Calculated properties

formula	system	functional	remark	result
interstitial H near the interface of SiO2 on Si(110)	0.3 Å into the Si from interface 1, bonded to 1 Si at charge +1, bonded to 1 Si at charge -1	DFT-HSE06	one site in one model; a metastable level; its rebonding leaves an atom further out short of a bond; this method missed its lab check	ε(0/-1) − E_VBM, Si 0.58 eV; thermodynamic transition level (0/-1), energy below the conduction band minimum of Si 0.55 eV; ε(0/-1) − E_VBM, a-SiO2 4.11 eV; E_CBM(a-SiO2) − ε(0/-1) 3.36 eV
interstitial H near the HfO2/Si(001) interface	0.6 Å into amorphous HfO2 from interface 2 (lower Si(001)/HfO2 interface), bonded to 1 O at charge +1 and to 1 Si at charge -1	DFT-HSE06	one site in one model; this method missed its lab check	ε(+1/-1) − E_VBM, Si 0.80 eV; thermodynamic transition level (+1/-1), energy below the conduction band minimum of Si 0.32 eV; ε(+1/-1) − E_VBM, a-HfO2 3.65 eV; E_CBM(a-HfO2) − ε(+1/-1) 1.90 eV
interstitial O near the interfaces of HfO2 on an interfacial SiO2 layer on Si(110)	d = 0.7 Å into a-SiO2 from interface #1, Si(110) (upper face)/SiO2, CN = 2 (to Si) for q = 0, CN = 2 (to Si) for q = -2	DFT-r2SCAN	one site in one model; one charge is only metastable; its rebonding leaves an atom further out short of a bond; the defect moves or rebonds away from this site; its depth differs with its charge; the same calculation in HSE06 missed its lab check	ε(0/-1) − E_VBM, Si 3.66 eV; ε(0/-2) − E_VBM, Si 2.26 eV
interstitial B near the Si4O5N2/Si(001) interface	0.5 Å into the amorphous Si4O5N2 from interface 2, bonded to 1 O + 2 Si at charge +1, bonded to 1 N + 1 O + 1 Si at charge -1	HISS	one site in one model; includes a wider rearrangement of the stack; its depth differs with its charge; the same calculation in HSE06 missed its lab check	ε(+1/-1) − E_VBM, Si 1.38 eV
N on Si's site near the interface of Si3N4 on Si(001)	9.0 Å into the Si from interface 2	TASK	one site in one model; the same calculation in HSE06 missed its lab check	ε(0/-1) − E_VBM, Si 0.74 eV
interstitial H near the interface of Si2N2O on Si(001)	1.3 Å into the Si from interface 2, bonded to 2 Si at charge +1, bonded to 1 Si at charge -1	DFT-r2SCAN	one site in one model; the same calculation in HSE06 missed its lab check	ε(+1/0) − E_VBM, Si 0.59 eV; ε(0/-1) − E_VBM, Si 0.70 eV